At the r²SCAN level, P on Si's site next to interstitial O in 4H-SiC (space group P63mc) (4H polytype, charge +1, on the Si site with 4 C at 1.88 to 1.89 Å and the C site with 4 Si at 1.88 to 1.90 Å) (remark: such values missed their lab check) shows an initial-state C 1s binding-energy shift from the perfect crystal (one atom 0.9 Å from the defect's centre) of 2.02 eV, an initial-state C 1s binding-energy shift from the perfect crystal (one atom 2.2 Å from the defect's centre) of 1.33 eV, an initial-state Si 2p binding-energy shift from the perfect crystal (one atom 2.3 Å from the defect's centre) of 0.63 eV, an initial-state Si 2p binding-energy shift from the perfect crystal (one atom 2.5 Å from the defect's centre) of 0.47 eV, an initial-state C 1s binding-energy shift from the perfect crystal (one atom 2.5 Å from the defect's centre) of 1.25 eV and an initial-state Si 2p binding-energy shift from the perfect crystal (one atom 2.6 Å from the defect's centre) of 0.32 eV.
At the r²SCAN level, Li_C in C (space group Fd-3m) (net charge -3 e) (remark: such values missed their lab check) shows an initial-state C 1s binding-energy shift from the perfect crystal (mean over 3 atoms 1.7 Å from the defect's centre, the lower in value of 2 sorts there) of -5.91 eV, an initial-state C 1s binding-energy shift from the perfect crystal (one atom 1.7 Å from the defect's centre, the higher in value of 2 sorts there) of -5.85 eV and an initial-state C 1s binding-energy shift from the perfect crystal (mean over 11 atoms 2.5 Å from the defect's centre) of -2.64 eV.